{"formula": "Cu2GaAlO2(AsO4)2", "sg": "P21", "xc": "r²SCAN", "electron density of states mass [m_e]": 10, "effective density of conduction states at 300 K [per cm³]": 8e+20, "distance to the next conduction band of its spin [eV]": 0.02, "hole mass [m_e]": 16, "hole density of states mass [m_e]": 13, "effective density of valence states at 300 K [per cm³]": 1.1e+21}
{"formula": "GaCuI2Br2", "sg": "No. 5", "xc": "r²SCAN+rVV10", "electron density of states mass [m_e]": 0.90, "effective density of conduction states at 300 K [per cm³]": 2.1e+19, "distance to the next conduction band [eV]": 1.55, "hole mass [m_e]": 2.3, "hole density of states mass [m_e]": 3.3, "effective density of valence states at 300 K [per cm³]": 1.5e+20}
{"formula": "H4B2O4", "sg": "P21/c", "xc": "r²SCAN+rVV10", "electron density of states mass [m_e]": 1.5, "effective density of conduction states at 300 K [per cm³]": 4.8e+19, "distance to the next conduction band [eV]": 0.19, "hole mass [m_e]": 5.8, "hole density of states mass [m_e]": 13, "effective density of valence states at 300 K [per cm³]": 1.2e+21}
{"formula": "Na4SrGe2Se6", "sg": "C2", "xc": "r²SCAN+rVV10", "electron density of states mass [m_e]": 1.2, "effective density of conduction states at 300 K [per cm³]": 3.2e+19, "distance to the next conduction band [eV]": 0.41, "hole mass [m_e]": 3.5, "hole density of states mass [m_e]": 6.4, "effective density of valence states at 300 K [per cm³]": 4.1e+20}
{"formula": "CrAg2GdO4", "sg": "No. 164", "xc": "r²SCAN+U", "electron density of states mass [m_e]": 2.2, "effective density of conduction states at 300 K [per cm³]": 8e+19, "distance to the next conduction band of its spin [eV]": 0.99, "distance to the conduction bottom of the other spin [eV]": 0.41, "hole mass [m_e]": 1.4, "hole density of states mass [m_e]": 3.1}
{"formula": "Cs2SnAs2S6", "sg": "P-3m1", "xc": "r²SCAN+rVV10", "electron density of states mass [m_e]": 0.55, "effective density of conduction states at 300 K [per cm³]": 1e+19, "distance to the next conduction band [eV]": 1.47, "hole mass [m_e]": 0.89, "hole density of states mass [m_e]": 1.5, "effective density of valence states at 300 K [per cm³]": 4.4e+19}
{"formula": "BaZrF6", "sg": "R-3", "xc": "r²SCAN", "electron density of states mass [m_e]": 9.6, "effective density of conduction states at 300 K [per cm³]": 7.5e+20, "distance to the next conduction band [eV]": 0.00, "hole mass [m_e]": 11, "hole density of states mass [m_e]": 20, "effective density of valence states at 300 K [per cm³]": 2.3e+21}
{"formula": "CuK4RbAs2", "sg": "No. 194", "xc": "r²SCAN+rVV10", "electron density of states mass [m_e]": 0.26, "effective density of conduction states at 300 K [per cm³]": 3.4e+18, "distance to the next conduction band [eV]": 0.82, "hole mass [m_e]": 4.5, "hole density of states mass [m_e]": 13, "effective density of valence states at 300 K [per cm³]": 1.2e+21}
{"formula": "YAB (YAl3B4O12)", "xc": "r²SCAN", "electron density of states mass [m_e]": 7.2, "effective density of conduction states at 300 K [per cm³]": 4.9e+20, "distance to the next conduction band [eV]": 0.35, "hole mass [m_e]": 40, "hole density of states mass [m_e]": 23, "effective density of valence states at 300 K [per cm³]": 2.7e+21}
{"formula": "Zn2SiF8", "sg": "No. 12", "xc": "r²SCAN", "electron density of states mass [m_e]": 0.53, "effective density of conduction states at 300 K [per cm³]": 9.6e+18, "distance to the next conduction band [eV]": 2.85, "hole mass [m_e]": 3.3, "hole density of states mass [m_e]": 17, "effective density of valence states at 300 K [per cm³]": 1.7e+21}
{"formula": "RhVO4", "sg": "Cmcm", "xc": "r²SCAN", "electron density of states mass [m_e]": 2.0, "effective density of conduction states at 300 K [per cm³]": 7.4e+19, "distance to the next conduction band [eV]": 0.55, "hole mass [m_e]": 1.8, "hole density of states mass [m_e]": 3.5, "effective density of valence states at 300 K [per cm³]": 1.7e+20}
{"formula": "Rb2CeSc2S6", "sg": "C2/m", "xc": "r²SCAN+rVV10", "electron density of states mass [m_e]": 35, "effective density of conduction states at 300 K [per cm³]": 5.2e+21, "distance to the next conduction band [eV]": 0.15, "hole mass [m_e]": 1.3, "hole density of states mass [m_e]": 2.7, "effective density of valence states at 300 K [per cm³]": 1.1e+20}